First-principles data

compound  space group  system  method  remark  result
Mo  Im-3m  (100) cleavage through a layer of substitutional W on Mo sites, W areal density 2.52 nm⁻², i.e. 1 per 4 in-plane primitive cells, uncharged cell, interlayer spacing 1.58 Å at the cut  r2SCAN+rVV10 on r2SCAN geometries  not checked against measurements; r2SCAN probably overstates the clean faces' magnetism  relaxed work of separation (both faces together) 7.67 J/m²
Ge  Fd-3m  brittle cleavage parallel to the (100) crystallographic plane, interlayer spacing 1.42 Å at the cleavage plane  r2SCAN  not checked against measurements  relaxed work of separation (both faces together, in the 1×1 cell) 3.22 J/m²; rigid work of separation (both faces together, unrelaxed) 3.44 J/m²; peak traction (in rigid separation) 24.3 GPa; opening at the peak traction 0.6 Å; rigid work of separation per broken bond 1.73 eV
NaCl  Fm-3m  cleavage on the (210) plane, with a stepped cut in a cell of 5.60 × 12.52 Å  r2SCAN  not checked against measurements  relaxed work of separation (both faces together, for the lowest structure found in r2SCAN) 0.591 J/m²
TiC  Fm-3m  brittle cleavage parallel to the (210) crystallographic plane, stepped cut, 4.33 × 9.68 Å cell  r2SCAN  not checked against measurements; may depend on the slab's thickness  relaxed work of separation (both faces together, for the lowest structure found in r2SCAN) 5.37 J/m²
IrAl₃  P6₃/mmc  brittle cleavage parallel to the (10-10) crystallographic plane, Na₃As-type, cleavage plane passing through an atomic layer (the layer's atoms shared by both halves), Al outermost on each face  PBEsol on rescaled r2SCAN geometries  not checked against measurements  relaxed work of separation (both faces together, in the 1×1 cell) 2.72 J/m²
Y  P6₃/mmc  brittle cleavage parallel to the (0001) crystallographic plane, interlayer spacing 2.85 Å at the cleavage plane  PBEsol on rescaled r2SCAN geometries  not checked against measurements  relaxed work of separation (both faces together, in the 1×1 cell) 2.22 J/m²; rigid work of separation (both faces together, unrelaxed) 2.23 J/m²; peak traction (in rigid separation, estimated at r2SCAN's peak opening) 8.31 GPa
IrO₂  P4₂/mnm  brittle cleavage parallel to the (110) crystallographic plane, rutile structure, cleaved between atomic layers 0.74 Å apart, both surfaces O-terminated  PBEsol on rescaled r2SCAN geometries  not checked against measurements; may be of another magnetic state  relaxed work of separation (both faces together, in the 1×1 cell) 3.40 J/m²; rigid work of separation (both faces together, unrelaxed) 3.56 J/m²; peak traction (in rigid separation, estimated at r2SCAN's peak opening) 34.7 GPa
PbTe  Fm-3m  brittle cleavage parallel to the (111) crystallographic plane, stepped cut, 4.62 × 8.00 Å cell  HSE06 on r2SCAN geometries  not checked against measurements; may depend on the slab's thickness  relaxed work of separation (both faces together, for the lowest structure found in r2SCAN) 0.603 J/m²
Fe  Im-3m  (100) cleavage through a layer of substitutional Sn on Fe sites, Sn areal density 3.22 nm⁻², i.e. 1 per 4 in-plane primitive cells, uncharged cell, interlayer spacing 1.39 Å at the cut  PBEsol  not checked against measurements  relaxed work of separation (both faces together) 4.82 J/m²
Cu  Fm-3m  cleavage through a sheet of Bi on Cu sites in the (111) plane, 2.01 Bi per nm² or 1 per 9 primitive cells of the plane, neutral cell, cut between atomic planes 2.06 Å apart  r2SCAN  not checked against measurements  relaxed work of separation (both faces together) 2.21 J/m²
CuBe  Pm-3m  brittle cleavage parallel to the (100) crystallographic plane, interlayer spacing 1.34 Å at the cut, Cu termination on one face and Be on the other  RPBE on rescaled r2SCAN geometries  not checked against measurements  relaxed work of separation (both faces together, in the 1×1 cell) 3.44 J/m²; rigid work of separation (both faces together, unrelaxed) 3.62 J/m²; peak traction (in rigid separation, estimated at r2SCAN's peak opening) 22.0 GPa
InAs  F-43m  brittle cleavage parallel to the (100) crystallographic plane, stepped cut, 6.11 × 6.11 Å cell  HSE06 on r2SCAN geometries  not checked against measurements; the clean faces are a reconstruction, which may need heat to form; may depend on the slab's thickness  relaxed work of separation (both faces together, for the lowest structure found in r2SCAN) 1.422 J/m²
TaN  P-6m2  brittle cleavage parallel to the (01-12) crystallographic plane, WC prototype, cleavage through the 0.42 Å interlayer gap, complementary N and Ta terminations  r2SCAN  not checked against measurements; r2SCAN probably overstates the clean faces' magnetism  relaxed work of separation (both faces together, in the 1×1 cell) 6.63 J/m²; rigid work of separation (both faces together, unrelaxed) 8.81 J/m²; peak traction (in rigid separation) 72.2 GPa; opening at the peak traction 0.52 Å; rigid work of separation per broken bond 1.57 eV
Sb  R-3m  brittle cleavage parallel to the (0001) crystallographic plane, A7 crystal structure, cut where the interlayer distance is 2.37 Å  r2SCAN+rVV10 on r2SCAN geometries  not checked against measurements  relaxed work of separation (both faces together, in the 1×1 cell) 0.593 J/m²; rigid work of separation (both faces together, unrelaxed) 0.590 J/m²; peak traction (in rigid separation, estimated at r2SCAN's peak opening) 2.41 GPa
TiAl3  I4/mmm  cleavage on the (001) plane, D022 structure, cut between atomic planes 2.14 Å apart, with Al outermost on one side and Ti and Al on the other  PBEsol on rescaled r2SCAN geometries  not checked against measurements; may be of another magnetic state  relaxed work of separation (both faces together, in the 1×1 cell) 3.98 J/m²
Si  P6₃/mmc  brittle cleavage parallel to the (0001) crystallographic plane, hexagonal-diamond structure, cut between atomic planes 2.37 Å apart, reconstructed in a cell of 3.83 × 6.63 Å  HSE06 on r2SCAN geometries  not checked against measurements; may depend on the slab's thickness  relaxed work of separation (both faces together, for the lowest structure found in r2SCAN) 2.98 J/m²
Mg  P6₃/mmc  brittle cleavage parallel to the (0001) crystallographic plane, interlayer spacing 2.57 Å at the cleavage plane  RPBE on rescaled r2SCAN geometries  not checked against measurements  relaxed work of separation (both faces together, in the 1×1 cell) 0.986 J/m²; rigid work of separation (both faces together, unrelaxed) 0.988 J/m²; peak traction (in rigid separation, estimated at r2SCAN's peak opening) 6.20 GPa
TaSi₂  P6₂22  brittle cleavage parallel to the (0001) crystallographic plane, C40-type structure, split across a 2.19 Å interlayer gap, exposing tantalum and silicon on each face  r2SCAN  not checked against measurements  relaxed work of separation (both faces together, in the 1×1 cell) 5.02 J/m²; rigid work of separation (both faces together, unrelaxed) 5.29 J/m²; peak traction (in rigid separation) 39.4 GPa; opening at the peak traction 0.54 Å; rigid work of separation per broken bond 1.09 eV
Ti₂AlC  P6₃/mmc  brittle cleavage parallel to the (10-10) crystallographic plane, MAX-phase structure, a corrugated cut whose sides interlock by 0.88 Å, with Al outermost on both sides  r2SCAN  not checked against measurements; r2SCAN probably overstates the clean faces' magnetism  relaxed work of separation (both faces together, in the 1×1 cell) 4.16 J/m²
Ir  Fm-3m  cleavage through a sheet of Cd on Ir sites in the (111) plane, 3.91 Cd per nm² or 1 per 4 primitive cells of the plane, neutral cell, cut between atomic planes 2.22 Å apart  r2SCAN+rVV10 on r2SCAN geometries  not checked against measurements  relaxed work of separation (both faces together) 4.95 J/m²
Si2N2O  Cmc21  cleavage on the (110) plane, sinoite structure, axes c < b < a, cut between atomic planes 1.47 Å apart, with N outermost on both sides  HSE06 on r2SCAN geometries  not checked against measurements  relaxed work of separation (both faces together, in the 1×1 cell) 4.02 J/m²
CuAu  P4/mmm  brittle cleavage parallel to the (110) crystallographic plane, L10, fracture between atomic planes spaced 1.42 Å apart, exposing Cu on one face and Au on the other  RPBE on rescaled r2SCAN geometries  not checked against measurements  relaxed work of separation (both faces together, in the 1×1 cell) 1.863 J/m²; rigid work of separation (both faces together, unrelaxed) 2.02 J/m²; peak traction (in rigid separation, estimated at r2SCAN's peak opening) 13.3 GPa
CoSi  P2₁3  brittle cleavage parallel to the (100) crystallographic plane, B20 structure, interplanar spacing at the cut 1.28 Å, mixed Co/Si termination on each face  RPBE on rescaled r2SCAN geometries  not checked against measurements; may be of another magnetic state  relaxed work of separation (both faces together, in the 1×1 cell) 3.53 J/m²; rigid work of separation (both faces together, unrelaxed) 3.75 J/m²; peak traction (in rigid separation, estimated at r2SCAN's peak opening) 29.9 GPa
GaAs  F-43m  brittle cleavage parallel to the (111) crystallographic plane, stepped fracture surface, in-plane cell vectors of 8.02 and 8.02 Å at 60° to each other  r2SCAN+rVV10 on r2SCAN geometries  not checked against measurements; may depend on the slab's thickness  relaxed work of separation (both faces together, for the lowest structure found in r2SCAN) 2.06 J/m²